{"formula": "HfZrO2Se2", "sg": "P4mm", "xc": "r²SCAN with independent particles and HSE06's gap, at 589 nm", "refractive-index anisotropy Δn at 589 nm (when below the direct energy gap)": 0.496, "refractive index at 589 nm (for photon energies below the direct gap)": 2.95}